| crystal | space group | system | experimental value | method | remark | result |
|---|---|---|---|---|---|---|
| NbWSSe3 | P3m1, #156 | - | - | rVV10 | - | cell volume per atom 21 Å3/atom |
| LaV2CoIr | Cmcm | on the lattice of LaTi2CoIr | - | MACE-MPA-0 (machine-learned potential) | without LO-TO splitting | highest Γ-point phonon frequency 224 cm-1 |
| C2F6S | P21/m, #11 | at 4 GPa | - | DFT-LDA | - | cell volume per atom 11 Å3/atom |
| Ca3AsBrCl2 | P4/mmm | - | - | rVV10 | - | formation energy per atom -2.1 eV atom⁻¹ |
| In2Al2N3As | Pmm2 | on the lattice of Ga2Al2N3As | - | DFT (PBEsol) | - | DOS near EF (about ±0.2 eV) 0.114 states/eV per atom |
| W2AlC | P63/mmc | -1.5% biaxial strain in the (10-10) plane | - | HSE06 hybrid DFT | - | lowest q = 0 optical phonon frequency ν_opt (minus sign if imaginary) 60.41 cm-1 |
| ordered BeHg0.5Zn0.5Te2 | P3m1, #156 | - | - | PBEsol+U | - | bulk modulus B0 51 GPa |
| Cs2Cd2SSe2 | C2/m, #12 | - | - | PET-OMAD-S (machine-learned potential) | without LO-TO splitting | highest Γ-point phonon frequency 335 cm-1 |
| MnB2 (manganese boride) | Cmmm, #65 | - | MnB2 (AlB2 type, P6/mmm): saturation moment per atom 0.0833 μB (bulk magnetic measurements) | AM05+SOC | not the ground state | magnetization M 0.6 μB/atom |
| Na2GeBr2Cl2 | Cmmm, #65 | - | - | HSE06 hybrid DFT | - | density 3.005 g/cm3; average nearest-neighbor distance 2.774 angstrom; lattice parameter a 7.995 angstrom; lattice parameter b 12.03 angstrom; lattice parameter c 4.013 angstrom; average distance between Br and its 4 nearest neighbours 2.913 angstrom |
| Y2IrAuC (yttrium iridium gold carbide) | P4/mmm, #123 | - | - | r2SCAN meta-GGA | - | c-axis resistivity scaling figure of merit (ρ0λ) 15.65 10⁻¹⁶ Ω m² |
| intermetallic AgCo4Sn | F-43m, #216 | - | - | optB86b-vdW | - | formation energy per atom 0.2 eV atom⁻¹ |
| LiTaO2 (lithium tantalum oxide) | P63/mmc, #194 | - | - | PET-OMAD-S (machine-learned potential) | - | C44 61.47 GPa; νH 0.194; polycrystalline longitudinal sound velocity 5.584 km s⁻¹; isotropic aggregate VS 3.441 km s⁻¹; θD from the mean sound velocity 536.0 K |
| Lu2Sc3AgSe8 (lutetium scandium silver selenide) | R3m, #160 | - | - | HSE06 hybrid DFT | - | lowest q = 0 optical phonon frequency ν_opt (minus sign if imaginary) 52.73 cm-1 |
| CaZn3SeTe3 | R3m, #160 | at 2 GPa | - | r2SCAN meta-GGA | - | cell volume per atom 29 Å3/atom |
| MgSiS3 | R-3 | - | - | DD-RSH-CAM | - | theoretical min. direct gap 3.189 eV |
| Rb2Se | Fdd2 | on the lattice of Cs2Se | - | DFT (PBEsol) | - | mean high-frequency relative permittivity 3.662; orientationally averaged refractive index in the long-wavelength limit 1.913; lowest q = 0 optical phonon frequency ν_opt (minus sign if imaginary) 13.89 cm-1 |
| β-SeO2 | - | +1.6% biaxial strain in the (001) plane | - | GW (G₀W₀@r2SCAN) | - | theoretical band-gap energy 5.5 eV |
| CsAgAsCl6 | C2, #5 | +0.5% uniaxial strain along [001] | - | PET-OMAD-S (machine-learned potential) | - | lowest q = 0 optical phonon frequency ν_opt (minus sign if imaginary) 29.04 cm-1 |
| W3Al5 | Pmmm | - | - | DFT (PBEsol) | - | DOS near EF (about ±0.2 eV) 0.496 states/eV per atom |
| CoBa2I6 (cobalt barium iodide) | C2/m, #12 | - | - | rVV10 | - | lowest q = 0 optical phonon frequency ν_opt (minus sign if imaginary) -36.29 cm-1 |
| MoHf2S6 (molybdenum hafnium sulfide) | R-3, #148 | - | - | r2SCAN+rVV10 | - | bulk modulus B0 40 GPa |
| wurtzite CdO | - | +2% uniaxial strain along [1-100], other dimensions held | - | SOGGA | - | lowest q = 0 optical phonon frequency ν_opt (minus sign if imaginary) 56.49 cm-1 |
| intermetallic Ta10NiIr | P-1, #2 | - | - | r2SCAN meta-GGA | - | cell volume per atom 17 Å3/atom |